Ga2SiSe in Pmm2 | r2SCAN | relative energy vs. I-42d ordering: 14.19 meV per atom